Calculated properties

Within r2SCAN-D4//ωB97X-D3(BJ), the gas-phase dissociative ionization e⁻ + ZrCl3(NMe2) → ZrCl3 + NMe2⁺ + 2 e⁻ (remark: not checked against measurements; a ground state's spin is unsure; the ion is taken intact, though it has a lower isomer) is found to have a thermochemical threshold energy at 0 K of 12.30 eV.

Within ωB97M-V//ωB97X-D3(BJ), the dipolar dissociation (DD) channel e⁻ + AsCl2(SH) → Cl⁻ + [AsCl(SH)]⁺ + e⁻ (gas phase) (remark: not checked against measurements) is found to have a thermochemical threshold energy at 0 K of 7.50 eV.

the gas-phase ion-pair formation e⁻ + SiHMe2Cl → SiHMe2⁺ + Cl⁻ + e⁻ was studied in B2GP-PLYP-D3(BJ)//ωB97X-D3(BJ) (remark: not checked against measurements), where its thermochemical threshold energy at 0 K equals 8.03 eV.

Within PBE0-D3(BJ)//ωB97X-D3(BJ), the gas-phase dissociative ionization e⁻ + B(CH2tBu)Cl2 → BCl2 + CH2tBu⁺ (rearranged) + 2 e⁻ (remark: not checked against measurements) is found to have a thermochemical threshold energy at 0 K of 10.67 eV.

the gas-phase dissociative electron attachment e⁻ + BCl2(OMe) → BCl2 + OCH3⁻ was studied in r2SCAN-D4//ωB97X-D3(BJ) (remark: not checked against measurements), where its thermochemical threshold energy at 0 K equals 4.05 eV.

the gas-phase dissociative ionization e⁻ + CH2=C=O → CHCO + H⁺ + 2 e⁻ (parent molecule: ketene) was studied in ωB97M-V//ωB97X-D3(BJ), where its thermochemical threshold energy at 0 K equals 17.96 eV.

the gas-phase dissociative electron attachment e⁻ + C5F12 → n-C4F9 + CF3⁻ (parent molecule: perfluoropentane) was studied in B2GP-PLYP-D3(BJ)//ωB97X-D3(BJ) (remark: not checked against measurements), where its thermochemical threshold energy at 0 K equals 2.07 eV.

Within B2GP-PLYP-D3(BJ)//ωB97X-D3(BJ), the Bi⁺ + S⁻ ion-pair channel in gas-phase electron–BiS collisions (remark: not checked against measurements; an atom's spin-orbit lowering may be too small) is found to have a thermochemical threshold energy at 0 K of 8.49 eV.